First-principles data

compound; symmetry; system; functional; remark; result
C18H15ClF3NO; P1; -; rVV10; doubtful: the cell isn't fully relaxed; conduction-band effective mass 2.12 m_e
SrLa2SnO6; R-3; constrained to the CaLa2SnO6 lattice; DSH; -; calculated electronic band gap 6.94 eV
IrNiSi; P4/nmm; -; rMS-RPBEl; -; average DOS within approximately ±0.2 eV of the Fermi level 0.792 states/eV per atom
AgCuBr6; P312; -; r2SCAN meta-GGA; -; average DOS within approximately ±0.2 eV of the Fermi level 1.329 states/eV per atom
GaAs5Se6Te3; P3m1; (0001) biaxial strain, ε = +3%; rev-vdW-DF2; -; volume 25.0 Å³/atom
Fe5RhPd2; I4/mmm; -; SCAN+rVV10; -; "average DOS within approximately ±0.2 eV of the Fermi level 0.869 states/eV per atom; near-E_F spin polarization -66.80 %; largest atomic spin magnetic moment 3.067 μ_B"
In4AlAs4Sb; Imm2; -; HSE06 hybrid DFT; -; calculated electronic band gap 0.58 eV
Zn3Al2S5Se; R3; -; r2SCAN meta-GGA; -; calculated electronic band gap 2.92 eV
CoPdAs; P4/nmm; -; r2SCAN meta-GGA; -; volume 13.7 Å³/atom
Sc3NiZn2; P-3m1; -; r2SCAN meta-GGA; -; ΔH_f -0.42 eV atom⁻¹
GeSiC; I-4m2; (001) biaxial strain, ε = +1.5%; MACE-MPA-0 (machine-learned potential); doubtful: it relaxed to a cell whose proportions differ from the given one's by over 8%; "E_strained − E_unstrained 3.109 meV atom⁻¹; mean biaxial stress (tension positive) 2.314 GPa"
Cu2PtNiAl4; P4/mmm; -; GGA-PBEsol; -; average DOS within approximately ±0.4 eV of the Fermi level 0.240 states/eV per atom